Task: estimate the r2SCAN result for the point defect Br_N in c-BN.
Answer: Bader charge of the Br atom (defect charge +2) -0.69 e, Bader charge of the Br atom (defect charge +1) -0.66 e, Bader charge of the Br atom (defect charge 0) -0.66 e and Bader charge of the Br atom (defect charge -1) -0.64 e